[r²SCAN] tetragonal MnNi4P3Y2 [#115], neutral N_i center, 40-atom simulation cell: density of electronic states g(E) within roughly 0.4 eV on either side of the Fermi level = 0.515 states/eV per atom, spin polarization near the Fermi level = 1.54 %, net spin magnetization integrated over the cell = 16.26 μ_B, largest single-site spin moment (m_max) = 3.669 μ_B
[optB86b-vdW] Mn4AlGe [Pmc21], neutral Ge-on-Mn antisite (next to 3 Al, 2 Ge and 7 Mn), 24-atom cell: density of electronic states g(E) within roughly 0.4 eV on either side of the Fermi level = 0.916 states/eV per atom, spin polarization near the Fermi level = -7.16 %, net spin magnetization integrated over the cell = 36.6 μ_B, largest single-site spin moment (m_max) = 2.806 μ_B
[r2SCAN+rVV10+SOC] tetragonal AuHf2Ta [#123]: density of electronic states g(E) within roughly 0.4 eV on either side of the Fermi level = 0.824 states/eV per atom
[HSE12] monoclinic AgAu2Nb [#8]: density of electronic states g(E) within roughly 0.4 eV on either side of the Fermi level = 0.420 states/eV per atom